When SnBi4Se7 (#164) (at 300 K) is calculated with r2SCAN+rVV10, the median phonon mean free path for heat conduction is 22 nm, the median phonon group velocity (heat-carrying modes) is 1.4 km s⁻¹ and the median lifetime of the phonons responsible for heat conduction is 15 ps.
When trigonal Se is calculated with r2SCAN+rVV10 and r2SCAN (remark: signs depend on the cell's orientation), the piezoelectric modulus e11 is -0.51 C/m2 and the piezoelectric modulus e14 is -0.06 C/m2.
When NbScO4 (#12) is calculated with r2SCAN (remark: without LO-TO splitting), the ω_max(Γ) is 864 cm⁻¹.
We ran HSE06 on CaN2H14B2 (#60) and found that its high-frequency dielectric constant ε_∞ is 2.49, its index of refraction is 1.58, its optical birefringence is 0.019, its optical reflectivity at photon energies below E_g is 0.050 and its α_e is 12.2 Å³ per formula unit.